Calculated properties

Ba2TiVO6 (space group I4/mmm)
functional: r2SCAN+U shifted to the HSE06 gap
refractive index at 589 nm (across c): 2.40
refractive index at 589 nm (along c): 2.49

SnBa2CsS4Cl (space group I4/mcm, #140)
functional: r2SCAN+rVV10 shifted to the HSE06 gap
refractive index at 589 nm (across c): 2.14
refractive index at 589 nm (along c): 2.25

V2CdO6 (space group Pbcn, #60)
functional: r2SCAN shifted to the HSE06 gap
refractive index at 589 nm (along a): 2.68
refractive index at 589 nm (along b): 2.45
refractive index at 589 nm (along c): 2.61

Sn3Ba14As12 (space group R3, #146)
functional: r2SCAN+rVV10 shifted to the HSE06 gap
refractive index at 589 nm (across c): 4.21
refractive index at 589 nm (along c): 3.53

Sn2UK2S6 (space group C2/m, #12)
functional: r2SCAN+rVV10 shifted to the HSE06 gap
refractive index at 589 nm (perpendicular to the ab plane): 2.37
refractive index at 589 nm (along a): 4.01
refractive index at 589 nm (along b): 4.38

HfBaNa2F8 (space group P2/m, #10)
functional: r2SCAN shifted to the HSE06 gap
refractive index at 589 nm (at 39° from c): 1.44
refractive index at 589 nm (along b): 1.46
refractive index at 589 nm (at 39° from a): 1.46

C16H14CaN2O4 (space group C2/c, #15)
functional: r2SCAN+rVV10 shifted to the HSE06 gap
refractive index at 589 nm (at 16° from a): 1.58
refractive index at 589 nm (along b): 1.91
refractive index at 589 nm (at 30° from c): 2.15

Eu2ZnB2O6 (space group C2/m, #12)
functional: r2SCAN shifted to the HSE06 gap
refractive index at 589 nm (along c): 1.95
refractive index at 589 nm (along b): 1.97
refractive index at 589 nm (perpendicular to the bc plane): 2.07